Simulation summary

At the DFT-LDA level, the Ca$_{4}$RhAg$_{3}$(10-10) surface [R-3m] (d$_{slab}$ = 5.8 Å) shows a density of states within about 0.2 eV of the Fermi level of 0.476 states/eV per atom.
According to GGA-PBEsol, LiAgIn$_{4}$Se$_{6}$I$_{2}$ [P1] has a density of 5.188 g/cm³, a mean distance to the nearest neighbour of 2.592 Å, a lattice constant a of 7.212 Å, a lattice constant b of 8.251 Å, a lattice constant c of 8.483 Å and a mean distance from Ag to its 4 nearest neighbours of 2.649 Å.
At the HSE06 hybrid DFT level, CdHg$_{2}$S$_{3}$ [Imm2] shows a theoretical smallest direct gap of 0.908 eV.
At the MACE-MPA-0 (machine-learned potential) level, substitutional Sn on the In site (site 1 of 4) in CaY$_{2}$In$_{9}$ [P4/mmm] (1/18 substitution) shows a substitution energy of -0.11 eV.
At the TM level, a neutral Al-on-Ga antisite in YPt4GaAl2 [R-3m] (32-atom cell, from the pure elements) (remark: doubtful: it includes the strain energy of another functional's geometry) shows a defect formation energy of -0.75 eV.
According to HSE06 hybrid DFT, Mg substituting for Na in NaLi2CrO4 [I-42m] (1 in 4) (remark: doubtful: it includes the strain energy of another functional's geometry) has a substitution energy of -1.08 eV.
According to r²SCAN+rVV10, the MgTiCuIn(110) surface [P4mm] (d$_{slab}$ = 8.5 Å) has a surface energy of 1.36 J/m2.
According to HSE12s, neutral H at an interstitial site in Sc$_{8}$Ta [I4/mmm] (cell size N$_{atoms}$ = 27) has a density of states within about 0.4 eV of the Fermi level of 1.028 states/eV per atom.
According to r²SCAN+D3(BJ)-ATM, an atomically thin sheet of ZrSnS$_{3}$Se [Pmn2$_{1}$] (thickness of 2 layers) (remark: doubtful) has an electron affinity of 6.17 eV.
According to r2SCAN meta-GGA, the CsClF$_{6}$(11-20) surface [R-3] (d$_{slab}$ = 3.9 Å) has an electron affinity of 4.84 eV.
According to HSE06 hybrid DFT, substitutional Cr on the Pt site in a sheet of MnPt$_{3}$O$_{8}$ (1/9 substitution) (remark: doubtful) has a theoretical widest gap near the Fermi level of 1.499 eV.
According to GGA-PBEsol, a neutral missing As atom (site 2 of 3) in Al$_{6}$As$_{5}$Sb [C222] (24-site supercell, all Δμ = 0 relative to the elemental phases) has a defect formation energy of 3.62 eV.
At the TASK level, an atomically thin sheet of CoTe (cobalt(II) telluride) [P4/nmm] (thickness of 2 layers) shows a density of states within about 0.2 eV of the Fermi level of 0.960 states/eV per atom.
At the r2SCAN meta-GGA level, SrAgSi [I-4m2] shows a density of states within about 0.4 eV of the Fermi level of 0.526 states/eV per atom.
According to EAM (force field), the (0001) surface of TaNi3 [P63/mmc] (8.5 Å film) has a surface energy of 2.05 J/m2.
At the HSE06 hybrid DFT level, the Ni$_{2}$Cu$_{13}$(010) surface [P-1] (d$_{slab}$ = 10.7 Å) (remark: doubtful: it includes the strain energy of another functional's geometry) shows a surface energy of 1.61 J/m2.
At the SOGGA level, a neutral missing P atom (next to 2 Ga and 2 In) in In$_{4}$GaP$_{3}$Sb$_{2}$ [I-4m2] (30-site supercell, all Δμ = 0 relative to the elemental phases) (remark: doubtful: it includes the strain energy of another functional's geometry) shows a defect formation energy of 2.46 eV.
According to HSE06 hybrid DFT, Rb substituting for K in KBS2 [R-3c] (1 in 6) has a lattice constant a of 15.75 Å, a lattice constant c of 8.731 Å, a mean distance from the doped site to its 9 nearest neighbours of 3.489 Å and a change in volume per atom of 1.771 %.
According to GGA-PBEsol, substitutional Au on the Ni site in NiAgCu$_{2}$Al$_{6}$ [P3m1] (1/4 substitution) has a substitution energy of 1.02 eV.
At the GGA-PBEsol level, the ZnMoN$_{2}$(11-20) surface [P6$_{3}$mc] (d$_{slab}$ = 7.2 Å) shows a density of states within about 0.2 eV of the Fermi level of 0.361 states/eV per atom.
At the GGA-PBEsol level, AgSn$_{4}$Se$_{5}$ [I4/m] shows a density of states within about 0.2 eV of the Fermi level of 0.355 states/eV per atom.
At the HSE06 hybrid DFT level, the (10-11) surface of TiAl [R-3m] (10.0 Å film) shows a work function of 4.24 eV.
According to GGA-PBEsol, the NaIBr$_{3}$(100) surface [P-1] (d$_{slab}$ = 11.1 Å) has a surface energy of 0.13 J/m2.
According to vdW-DF2, neutral Si on the Sn site (next to 4 Sn) in SiSn [P2/m] (cell size N$_{atoms}$ = 24) has a density of states within about 0.4 eV of the Fermi level of 0.128 states/eV per atom.
According to r2SCAN meta-GGA, the VRuCoGa(110) surface [P4mm] (d$_{slab}$ = 6.3 Å) (remark: doubtful) has a density of states within about 0.2 eV of the Fermi level of 0.586 states/eV per atom, a spin polarisation near the Fermi level of -24.00 % and a largest spin moment on one atom of 1.093 μB.
According to HSE06 hybrid DFT, Hf$_{5}$NbFe$_{4}$ [P4/mmm] has a theoretical band gap of 0.00 eV.
According to WC, the LaCo$_{2}$As$_{2}$(101) surface [I4/mmm] (d$_{slab}$ = 3.7 Å) has a net moment of 0.16 μB/atom.
According to GGA-PBEsol, substitutional Au on the Mg site in MgCoF$_{5}$ [C2/c] (1/8 substitution) (remark: not the ground state) has a net spin moment of the cell of 31 μB and a largest spin moment on one atom of 3.044 μB.
At the N12 level, the (10-10) surface of Zr2Fe3Si [P63/mmc] (12.8 Å film) shows a work function of 3.52 eV.
At the r2SCAN meta-GGA level, substitutional Pb on the In site (site 3 of 4) in In$_{4}$Al$_{3}$As$_{2}$Sb$_{5}$ [Cm] (1/12 substitution) shows a substitution energy of 1.16 eV.
At the r²SCAN+rVV10 level, a neutral missing O atom (site 2 of 5) in CdSn$_{7}$O$_{8}$ [Pmm2] (cell size N$_{atoms}$ = 32) (remark: doubtful: the average over energy may be far from the value at the Fermi level itself, and can even change the other way) shows a density of states within about 0.4 eV of the Fermi level of 0.071 states/eV per atom.
According to GGA-PBEsol, neutral Li on the Te site in a sheet of Li$_{2}$TeI$_{6}$ (cell size N$_{atoms}$ = 63) has a height between the outermost atoms of 3.639 Å, a mean outward shift of the defect site's first shell of neighbours of -0.065 Å and a largest shift of a host atom of 0.261 Å.